Mn3Fe3PdNi [Cmcm]; MACE-MPA-0 (machine-learned potential); polycrystalline shear modulus in the Voigt-Reuss-Hill approximation 49.11 GPa; E_Hill 131.6 GPa; highest zone-center phonon frequency of the computed cell 269.3 cm^-1; configurational energy (C2/m ordering taken as zero) -18.38 meV per atom; ν (Hill average) 0.340; longitudinal wave velocity of the polycrystalline aggregate 5.000 km s⁻¹
Pb3In2O6 [I4/mmm]; SevenNet-0 (machine-learned potential); enthalpy of formation -1.17 eV per atom
FePt2Ni [P4/mmm]; N12; enthalpy of formation -0.15 eV per atom
Ni8Zn [I4/mmm]; MACE-MPA-0 (machine-learned potential); bulk modulus 190 GPa
NaSnF2I [P21/m]; PBEsol; conduction-band effective mass 0.69 m0
TiPt3 [Pmmn], on the lattice of TiNi3; r2SCAN; R(589 nm) 53.00 %; imaginary part of the refractive index at 589 nm 2.830
VSe2 [P-3m1], spins ferromagnetic; r2SCAN+D3(BJ) (remark: doubtful); average volume per atom 20.3 Å³/atom
Ni2TiO4 [Fd-3m]; r2SCAN; hole effective mass mh* harmonically averaged over directions 1.606 m0; largest local spin magnetic moment μ_spin 1.638 μ_B
TlCuSe [P6_3/mmc]; PBEsol; elastic tensor component C44 17.98 GPa; ν (Hill average) 0.355; longitudinal wave velocity of the polycrystalline aggregate 2.900 km s⁻¹; transverse acoustic velocity vT in polycrystalline form 1.375 km s⁻¹; ΘD (elastic) 162.4 K
ordered Cd0.25Mg0.75Te [Pmm2]; PBEsol; total (electronic + ionic) dielectric constant 8.7
Pt2Al3 [P6_3/mmc], at 6 gigapascals; MS-B86bl; DOS near EF (about ±0.2 eV) 0.394 states/eV per atom
GeC [R-3m]; GFN1-xTB (tight binding); theoretical lowest direct bandgap 1.330 eV
NaLiTlPO4 [I-4]; LDA (remark: doubtful); hole effective mass mh* harmonically averaged over directions 0.896 m0
Cu2ZnGeTe3Se [P1], 42% unlike-species pairs, P1 ordering; SevenNet-l3i5 (machine-learned potential); enthalpy of formation -0.24 eV per atom
BaPdS3 [P6_3/mmc]; N12; theoretical lowest direct bandgap 0.450 eV
Mn3Fe2Ni2 [Imm2], at 20 gigapascals; PBEsol (remark: doubtful); DOS near EF (about ±0.2 eV) 1.204 states/eV per atom; spin polarisation near the Fermi level 2.35 %; largest local spin magnetic moment μ_spin 1.425 μ_B
AlFeO3 [R-3c]; PET-OMat-S (machine-learned potential) (remark: without LO-TO splitting); maximum zone-center phonon frequency (no LO-TO splitting) 806 cm^-1
ScInGaNiO6 [R3]; r2SCAN+rVV10; DOS near EF (about ±0.2 eV) 0.440 states/eV per atom; spin polarisation near the Fermi level 100 %; largest local spin magnetic moment μ_spin 0.984 μ_B
Ti4RuFe3 [I4/mmm]; BLYP; DOS near EF (about ±0.4 eV) 0.512 states/eV per atom
MnGeSe4 [C2/m], spins alternating (010) planes; r2SCAN+rVV10; average volume per atom 22.0 Å³/atom
C12H16ZnN2S8 [C2/m]; HSE06+D3(BJ); conduction-band effective mass 2.19 m0
Ca2ZnNSb [P2_1/m], +1% equibiaxial strain in (100); r2SCAN; average volume per atom 22.2 Å³/atom
Cu2Ge2PBi3 [C2]; PET-MAD-S 1.6 (machine-learned potential); polycrystalline shear modulus in the Voigt-Reuss-Hill approximation 15.99 GPa; E_Hill 43.71 GPa; ν (Hill average) 0.367; longitudinal wave velocity of the polycrystalline aggregate 3.201 km s⁻¹; transverse acoustic velocity vT in polycrystalline form 1.469 km s⁻¹; ΘD (elastic) 166.2 K
GaAl6NAs6 [Cm], +2.4% uniaxial strain along [100]; LMBJ; theoretical lowest direct bandgap 0.971 eV
YZrPt6 [P4/mmm]; MACE-MPA-0 (machine-learned potential); enthalpy of formation -1.03 eV per atom
TiPdPb [F-43m]; TASK; conduction-band effective mass 0.94 m0
Ir2TeSeF2 [P3m1], P3m1 order with 25% unlike pairs; RPA@r2SCAN; ΔE relative to the P3m1 ordered structure (50% unlike pairs) 391.0 meV per atom
Ti3Cu [Pm-3m]; vdW-DF-cx; DOS near EF (about ±0.2 eV) 1.668 states/eV per atom; average Fermi velocity 1.672 10⁵ m/s
Na3SbTe4 [Cmmm]; PET-MAD-S 1.6 (machine-learned potential) (remark: doubtful: it relaxed to a cell whose proportions differ from the given one's by over 8%); average volume per atom 29.5 Å³/atom
α-O, at 3 gigapascals; vdW-DF-cx; magnetic moment per atom 1.00 μB per atom
Cu2AgIn4 [R-3m]; PBEsol; enthalpy of formation 0.01 eV per atom
CFN [Imm2], at 2 gigapascals; rSCAN; conduction-band effective mass 0.76 m0